{"compound": "hydroxylated (-111) surface of monoclinic ZrO₂ with 4.5 bridging OH groups per nm²", "system": "Zr atom (bonded to 4 N, and to 2 O of the surface) of intact adsorbed Zr(NMe2)4, adsorbed at a surface density of 0.75 × 10¹⁴ per cm²", "method": "PBEsol ΔSCF on r2SCAN+rVV10 geometries", "remark": "its lab check passed, but had no case like this; a bond of the surface opens; less sure for a transition metal in a compound", "core-level Zr 3d5/2 binding-energy shift (relative to the substrate's own line) [eV]": -0.53}
{"compound": "α-cristobalite SiO₂(101) surface with 4.9 single silanols/nm²", "system": "etch step (*NH)Si(CH3)3 + HF(g) → *NH2 + SiF(CH3)3(g) (HF breaking the last Si-N back bond), 1.63 nm² supercell", "method": "r2SCAN+rVV10", "remark": "the saddle covers only a later part of the step; charges from the smooth valence density", "Bader charge of the reacting N atom at the transition state [e]": -1.67, "Bader charge of the reacting Si atom at the transition state [e]": 2.86, "Bader charge of the reacting F atom at the transition state [e]": -0.88, "Bader charge of the reacting H atom at the transition state [e]": 0.49}
{"compound": "exchange reaction MoOCl₄(g) + Ga(CH₃)₃(g) → MoO(CH₃)Cl₃(g) + Ga(CH₃)₂Cl(g)", "method": "ωB97X-D3(BJ)", "reaction entropy at 298 K and 1 bar [J/(mol K)]": 10.1, "zero-point contribution to the reaction enthalpy [kJ/mol]": 5.0}
{"compound": "amorphous In-Ga oxide (In:Ga = 1:2)", "system": "24 In atoms, defect-free, quenched sample 7", "method": "r2SCAN", "remark": "not checked against measurements; a learned potential made the glass", "mean initial-state In 1s binding-energy shift (of the 9 bonded to 5 O, relative to the mean of all) [eV]": 0.17, "mean initial-state In 1s binding-energy shift (of the 13 bonded to 6 O, relative to the mean of all) [eV]": -0.16}
{"compound": "amorphous oxide with a metal composition of In:Ga:Zn = 10:1:1", "system": "Ga atom (bonded to 4 O; 3.20 Å from the defect) at interstitial H (charge -1; as a hydroxyl; nearest metals In at 2.7 Å, In at 2.8 Å, In at 2.8 Å, In at 3.0 Å and In at 3.0 Å)", "method": "r2SCAN", "remark": "such values missed their lab check; a learned potential made the glass; metals trap two of the electrons, and in HSE06 such forms are almost never as stable as charge +1; includes a lasting rearrangement of the glass; the sign means little, as η is near 1", "quadrupole coupling C_Q of ⁷¹Ga [MHz]": -14.9, "field-gradient asymmetry η": 0.98}
{"compound": "amorphous HfO2 with 6.7 OH per nm²", "system": "N atom (in C8H24N4Ta; bonded to 2 C and Ta, and to Hf of the surface) of the adsorbed product of the step O-H* + Ta(NMe2)5 → O-Ta(NMe2)4* + HNMe2, coverage 0.84 per nm²", "method": "PBEsol ΔSCF on r2SCAN+rVV10 geometries", "remark": "its lab check passed, but had no case like this; one small patch, and a learned potential made the glass; the product may have lower forms", "core-level N 1s binding energy (from the vacuum level of the adsorbate-free surface, calibrated to one measured line) [eV]": 402.98}
{"compound": "AlN (aluminum nitride)", "system": "nitrogen-site selenium (Se(N)), spin state with total moment 0 μB for defect charge +1 and 1 μB for defect charge 0", "method": "r2SCAN", "remark": "from an extrapolated curve; such barriers missed their lab check, and real ones can be far lower", "classical capture barrier from the configuration-coordinate curves (electron capture at charge +1) [eV]": 0.17, "Marcus capture barrier (electron capture at charge +1) [eV]": 0.17, "Marcus capture barrier (hole capture at charge 0) [eV]": 2.09}
{"compound": "Ar at the Σ5 (310)[001] symmetric tilt grain boundary in fcc Cu", "system": "one solute atom per 0.81 nm²", "method": "r2SCAN", "remark": "not checked against measurements", "free-surface segregation energy from a substitutional site in bulk Cu (negative if bound) (solute at its most stable site on either fracture surface) [eV]": -6.05}
{"compound": "4H-SiC(11-20) with 14.9 O per nm² adsorbed onto the initially bare surface", "system": "surface unit cell of 1.07 nm²", "method": "r2SCAN+rVV10", "remark": "a lower structure may exist; a rebuilt layer, which a real surface needn't reach; from a provisional projection", "mean ICOHP of the intact back bonds to C before the modification (surface Si bonded to 1 O of the added atoms) [eV]": -7.04, "mean ICOHP of the intact back bonds to C after the modification (surface Si bonded to 1 O of the added atoms) [eV]": -7.02}
{"compound": "O-deficient, Na-doped monoclinic ZrO₂ (P21/c), 6.25% of cation sites holding Na and 4.69% of O sites empty for charge neutrality", "system": "no applied stress, one SQS realization with cell contents Zr₃₀Na₂O₆₁", "method": "r2SCAN+rVV10", "mean Born effective charge of Na [e]": 1.11, "mean Born effective charge of Zr [e]": 5.21, "mean Born effective charge of O [e]": -2.60}
{"compound": "AlGa₃P₄", "space_group": "P-43m, no. 215", "system": "aluminum-site niobium (Nb(Al)), chemically ordered alloy", "method": "HSE06", "remark": "less sure for a partly filled d or f shell; a charge may not be stable", "transition level above valence band (+2/+1) [eV]": 0.12, "transition level below conduction band (+2/+1) [eV]": 2.17, "transition level above valence band (0/-1) [eV]": 2.24, "transition level below conduction band (0/-1) [eV]": 0.05}
{"compound": "SiH₂F-SiH₃ + OH⁻ + N(CH₃)₄⁺ (aqueous Si–Si cleavage, Si cluster model)", "system": "3 extra explicit H2O, [preassociated etchant] = 1 M, associative mechanism", "method": "ωB97M-V/SMD//B3LYP-D4", "remark": "this method missed its lab check; rough, as its top isn't a saddle", "Gibbs energy barrier at 25 °C (largest rise from the reactants or any minimum reached first) [kJ/mol]": 27.4, "log10 of the Eyring rate per bond in s⁻¹ (25 °C, 1 mol/L of preassociated etchant)": 8.0}